[PET-MAD-S 1.6 (machine-learned potential)] Ba7Al13 in P-3m1, Hg substituting for Al (11-fold site), 1 in 26: ΔE_sub = -0.20 eV
[r2SCAN+SOC] TiIrRhIn in I-4m2, Sn substituting for In, 1 in 8: ΔE_sub = -0.03 eV
[SCAN+rVV10] orthorhombic Ir2Si in Pnma, Sb substituting for Ir (site 1 of 2), sublattice concentration 1/16 (remark: doubtful: it includes the strain energy of another functional's geometry): ΔE_sub = 2.88 eV
[r2SCAN+SOC] Si8Ge3Sn5 in P1, C substituting for Sn (next to 1 Ge and 3 Si), 1 in 10 (remark: doubtful: it includes the strain energy of another functional's geometry): ΔE_sub = 2.24 eV
[DFT (LDA)] monoclinic Cs2PbTe2 in C2/c, I substituting for Te, sublattice concentration 1/12 (remark: doubtful: it includes the strain energy of another functional's geometry): ΔE_sub = -0.56 eV
[DFT-PBEsol] tetragonal NbTaW6 in P4/mmm, Mo substituting for Ta, sublattice concentration 1/4: ΔE_sub = 0.24 eV
[DFT-HSE06] Pd9CuZn2 in P4/mmm, Ga substituting for Zn, 1 in 8: ΔE_sub = -0.67 eV
[DFT (LDA)] β-CCuNS in P6_3mc, Te substituting for S, sublattice concentration 1/8 (remark: doubtful: it includes the strain energy of another functional's geometry): ΔE_sub = 1.62 eV
[vdW-DF-cx] Cr2AlC in R3m, Ti substituting for Cr (site 2 of 2), 1 in 14 (remark: doubtful: it includes the strain energy of another functional's geometry): ΔE_sub = -1.10 eV
[DFT-PBEsol] monoclinic C2SiTa in Cm, Ga substituting for Si (site 1 of 2), sublattice concentration 1/12: ΔE_sub = 0.82 eV
[TM] PtIn2 in Fm-3m, Ru substituting for In, 1 in 16 (remark: doubtful: it includes the strain energy of another functional's geometry): ΔE_sub = 2.08 eV
[rVV10] triclinic S2Se in P1, Te substituting for Se (site 1 of 2), sublattice concentration 1/12: ΔE_sub = -0.01 eV
[DFT-PBEsol] orthorhombic Ni5Pt3 in Cmmm, Co substituting for Pt (next to 8 Ni and 4 Pt), sublattice concentration 1/12: ΔE_sub = -0.01 eV
[DFT-PBEsol] monoclinic AgAuLa6 in C2/m, Pt substituting for Ag, sublattice concentration 1/4: ΔE_sub = -1.64 eV
[r2SCAN+rVV10] rhombohedral Sn2Te3 in R-3m, P substituting for Te (3-fold site), sublattice concentration 1/21: ΔE_sub = 0.94 eV
[DFT-HSE06] cubic BiIrTi6 in Pm-3, Co substituting for Ir, sublattice concentration 1/4: ΔE_sub = 3.09 eV